an O vacancy near the interface of orthorhombic Hf0.5Zr0.5O2(100) on amorphous SiO2, 0.7 Å into the orthorhombic Hf0.5Zr0.5O2 from interface 1, at a site bonded to 1 Hf + 1 Zr by r2SCAN (remark: one site in one model; shallow levels aren't counted) → stable charge state with the Fermi level at the VBM of orthorhombic Hf0.5Zr0.5O2 2 e, stable charge state with the Fermi level at the CBM of orthorhombic Hf0.5Zr0.5O2 0.00 e